[DFT-r2SCAN] Co2NiPdAl4 intermetallic [R-3m, rhombohedral]: Co 3d partial density of states at the Fermi level per eV per Co atom = 0.27, Ni 3d partial density of states at the Fermi level per eV per Ni atom = 0.15, Pd 4d partial density of states at the Fermi level per eV per Pd atom = 0.097, Al 3p partial density of states at the Fermi level per eV per Al atom = 0.15
[DFT-r2SCAN] AgZn2 intermetallic [Fd-3m, cubic]: Ag 4d partial density of states at the Fermi level per eV per Ag atom = 0.030, Zn 3d partial density of states at the Fermi level per eV per Zn atom = 0.004
[DFT-r2SCAN] CeZnSn [P63/mmc]: Ce 5d partial density of states at the Fermi level per eV per Ce atom = 0.19, Ce 4f partial density of states at the Fermi level per eV per Ce atom = 0.087, Zn 3d partial density of states at the Fermi level per eV per Zn atom = 0.003, Sn 5s partial density of states at the Fermi level per eV per Sn atom = 0.002, Sn 5p partial density of states at the Fermi level per eV per Sn atom = 0.037
[DFT-r2SCAN] copper indium fluoride (Cu2InF8) [I422, tetragonal]: Cu 3d partial density of states at the Fermi level per eV per Cu atom = 1.06, In 5s partial density of states at the Fermi level per eV per In atom = 0.016, In 5p partial density of states at the Fermi level per eV per In atom = 0.016, F 2p partial density of states at the Fermi level per eV per F atom = 0.29
[DFT-r2SCAN] Pr5Ru19P12 [P-62m]: Pr 5d partial density of states at the Fermi level per eV per Pr atom = 0.38, Ru 4d partial density of states at the Fermi level per eV per Ru atom = 0.61, P 3p partial density of states at the Fermi level per eV per P atom = 0.13
[DFT-r2SCAN] In6Al7 intermetallic [R-3m, rhombohedral]: In 5s partial density of states at the Fermi level per eV per In atom = 0.13, In 5p partial density of states at the Fermi level per eV per In atom = 0.26, Al 3p partial density of states at the Fermi level per eV per Al atom = 0.24
[DFT-r2SCAN] NbFeCo [Imma]: Nb 4d partial density of states at the Fermi level per eV per Nb atom = 1.07, Fe 3d partial density of states at the Fermi level per eV per Fe atom = 0.55, Co 3d partial density of states at the Fermi level per eV per Co atom = 0.64
[DFT-r2SCAN] Y4Ru3Pt intermetallic [Pmmm, orthorhombic]: Y 4d partial density of states at the Fermi level per eV per Y atom = 0.34, Ru 4d partial density of states at the Fermi level per eV per Ru atom = 0.46, Pt 5d partial density of states at the Fermi level per eV per Pt atom = 0.12